Simulation summary

formula, symmetry, theory, B0 [GPa]
SrCaPt2Al, Imm2, PET-MAD-S 1.6 (machine-learned potential), 67